{"formula": "beryllium- and zirconium-codoped wurtzite GaN, with 25% and 25% of cation sites occupied, respectively", "case": "relaxed lattice parameters and positions (zero stress), one Ga₂₄Be₁₂Zr₁₂N₄₈ SQS, no configurational averaging", "xc": "HSE06 hybrid DFT", "remark": "the same calculation in r2SCAN+rVV10 missed its lab check", "high-frequency dielectric constant perpendicular to the c axis": 5.71, "electronic contribution-only relative permittivity ε∞,33, 3 ∥ c": 5.83}